Computed values

We ran r²SCAN on Sc3PdGa3Ge2 in P-62m, no. 189 and found that its bulk modulus is 102 GPa.
When LaY6Pd3 in Cmc2_1, no. 36 is calculated with r²SCAN, the resistivity times mean free path along worst axis is 85.4 ×10⁻¹⁶ Ω m².
When YAg3Al2 in Cmcm is calculated with r²SCAN, the plasma frequency is 4.17 eV, the rms Fermi velocity is 5.10 ×10⁵ m/s, the resistivity times mean free path is 16.4 ×10⁻¹⁶ Ω m², the lowest plasma frequency is 3.90 eV, the highest plasma frequency is 4.34 eV and the resistivity times mean free path along best axis is 15.2 ×10⁻¹⁶ Ω m².
When Sr2PdSn2O8 in C2/m, no. 12 is calculated with r²SCAN, the mean Bader charge (Sr) is 1.66 e, the mean Bader charge (Pd) is 1.50 e, the mean Bader charge (Sn) is 2.49 e and the mean Bader charge (O) is -1.22 e.
We ran r²SCAN on La3In3Ga in C2/m, no. 12 and found that its mean Bader basin volume (La) is 27.2 Å³, its mean Bader basin volume (In) is 33.9 Å³ and its mean Bader basin volume (Ga) is 25.4 Å³.
We ran r²SCAN on ScZrFeRu in F-43m, no. 216 and found that its nearest neighbours (Sc–Fe) is 2.75 Å, its nearest neighbours (Sc–Ru) is 2.75 Å and its nearest neighbours (Zr–Fe) is 2.75 Å.
When Zr2PdN in Cmcm, no. 63 is calculated with r²SCAN, the mean Bader charge (Zr) is 1.61 e, the mean Bader charge (Pd) is -1.25 e and the mean Bader charge (N) is -1.97 e.
We ran r²SCAN on Nb5Mo4Mn in P4/mmm, no. 123 and found that its formation energy is -0.1 eV/atom.